[GW (G₀W₀@r2SCAN)] calcium dialuminate (C2/c, No. 15): theoretical bandgap energy = 7.25 eV
[PBEsol] ZnReSiO2N2 (Cm): bulk modulus B0 = 256 GPa
[r²SCAN] ZrMoSe (P4/nmm, No. 129): total magnetic moment per atom = 0.00 μ_B/atom
[HSE06] samarium aluminate (Pnma, No. 62) (remark: 4f moments left out): total magnetic moment per atom = 0.00 μ_B/atom